When hexagonal Si3N4(0001) covered by cubic C(111) is calculated with r²SCAN+rVV10 with HSE06 band edges, the valence offset (film less substrate) is 1.43 eV and the conduction offset (film less substrate) is 0.943 eV. In the lab, the interface of C with Si3N4 shows a valence band offset of 2.7 eV (C's edge is the higher, film, C is epitaxial graphene on 6H-SiC, XPS).